Calculated properties

Q: What does optB88-vdW//rev-vdW-DF2 give for the surface step CH3CCH(ads) → CH2CCH(ads) + H(ads) on CsCl-structured RuSi(110) with mixed Ru/Si termination (remark: the same calculation in rev-vdW-DF2 missed its lab check)?
A: The forward activation barrier from the adsorbed reactant is 0.74 eV and the energy of the activated complex relative to the reactant in the gas phase is -0.96 eV.

Q: What does r2SCAN+rVV10//rev-vdW-DF2 give for the reaction HF* → F* + H* on Al-terminated θ-CuAl2(001) precovered with 10.9 F per nm² (supercell area of 1.46 nm²) (remark: the same calculation in rev-vdW-DF2 missed its lab check on clean surfaces' barriers; the surface itself rearranges; the layer rearranges into a lower form than its reference; the layer has a lower arrangement that the search missed; the barrier may be too high, as the path starts above the reactants' lowest state; counts from the reactant's rearranged layer; the top may be too high, as its layer is in a higher form than the reactant's; the search may have missed a lower arrangement of the layer; may include a further rebuilding of the surface; the saddle is mainly another motion than the bond's breaking)?
A: The forward activation barrier from the adsorbed reactant is 1.21 eV.

Task: estimate the rev-vdW-DF2 result for the H-transfer step from adsorbed CHCHCCHCHC to the Ru(10-11) surface, CHCHCCHCHC* → CCHCHCCHC* + H* (remark: this method missed its lab check).
Answer: forward activation barrier from the adsorbed reactant 0.45 eV

Q: What does rev-vdW-DF2 give for HCO(ads) → CO(ads) + H(ads) on ε-TaN(10-11) (N termination) (remark: this method missed its lab check; the saddle has no imaginary mode on a rigid slab; the barrier may be too low, as DFT didn't follow the whole path)?
A: The forward activation barrier from the adsorbed reactant is 1.45 eV.

Q: What does r2SCAN+rVV10//rev-vdW-DF2 give for the surface step Al(Me-amd)(C2H5)2* → Al(C2H5)2* + Me-amd* on the Al/Sc-terminated Al3Sc(111) surface (Me-amd: N,N'-dimethylacetamidinate) (remark: the same calculation in rev-vdW-DF2 missed its lab check)?
A: The forward activation barrier from the adsorbed reactant is 0.23 eV and the energy of the activated complex relative to the reactant in the gas phase is -1.26 eV.

Task: estimate the optB88-vdW//rev-vdW-DF2 result for *Mo(CH2CHCCH2) → *Mo + *CH2CHCCH2 on Mo(110) (remark: the same calculation in rev-vdW-DF2 missed its lab check; a bond is so stretched that an adsorbate may be little more than its pieces).
Answer: forward activation barrier from the adsorbed reactant 0.22 eV

Q: What does r2SCAN+rVV10//rev-vdW-DF2 give for SiO* + * → O* + Si* on Ir(211), with * a surface site (remark: the same calculation in rev-vdW-DF2 missed its lab check; the saddle has no imaginary mode on a rigid slab)?
A: The forward activation barrier from the adsorbed reactant is 1.52 eV and the energy of the activated complex relative to the reactant in the gas phase is -3.19 eV.

Task: estimate the optB88-vdW//rev-vdW-DF2 result for the reaction CH2CCHCCH2* → CH2CCHCCH* + H* on Al-terminated RuAl(100) (remark: the same calculation in rev-vdW-DF2 missed its lab check).
Answer: forward activation barrier from the adsorbed reactant 1.16 eV

Task: estimate the r2SCAN+rVV10//rev-vdW-DF2 result for the reaction Ti(CH3NCH2)(N(CH3)2)* → Ti(N(CH3)2)* + CH3NCH2* on Si-terminated C49-TiSi2(021) (axes a < c < b) (remark: the same calculation in rev-vdW-DF2 missed its lab check).
Answer: forward activation barrier from the adsorbed reactant 1.02 eV

Q: What does r2SCAN+rVV10//rev-vdW-DF2 give for CH2NH* dissociation into CH2* and NH* on the Ni/Si-terminated NiSi(111) surface (remark: the same calculation in rev-vdW-DF2 missed its lab check)?
A: The forward activation barrier from the adsorbed reactant is 1.14 eV and the energy of the activated complex relative to the reactant in the gas phase is -1.64 eV.

Q: What does RPBE//rev-vdW-DF2 give for the H-transfer step from adsorbed CH3CNHC to the Rh(111) surface, CH3CNHC* → CH3CNC* + H*?
A: The forward activation barrier from the adsorbed reactant is 1.52 eV.

Task: estimate the rev-vdW-DF2 result for the reaction CH3CN* → CH2CN* + H* on N/Ti-terminated TiN(100) (remark: this method missed its lab check).
Answer: forward activation barrier from the adsorbed reactant 1.08 eV and energy of the activated complex relative to the reactant in the gas phase 0.40 eV